Calculated properties

crystal; system; theory; remark; C11 component of the monolayer's 2D stiffness tensor [N/m]; C12 component of the monolayer's 2D stiffness tensor [N/m]
α-In2Se3-structured In2S3 bilayer, face to face through the fourfold sides, AcBbA BcCaB → AcBbA CaAbC sliding; +2% in-plane biaxial strain, sites labeled bottom to top, uppercase for anions and lowercase for cations; LDA; not checked against measurements; 74.3; 27.4